* Na₂BN₂ [Immm]: DFT (r2SCAN) atomic volume 17.8 Å³/atom